With r²SCAN + spin-orbit coupling, we obtain for ScZrCoRu (F-43m, cubic) an orbital moments (spins along c, Co) of 0.041 μB, an orbital moments (spins along c, Ru) of 0.005 μB, an orbital moments (spins along a, Co) of 0.042 μB and an orbital moments (spins along a, Ru) of 0.004 μB.